formula	system	theory	surface energy [J/m²]
silver subfluoride (Ag₂F)	(10-10) slab, terminated by a half layer of F, with Ag beneath	r2SCAN	0.74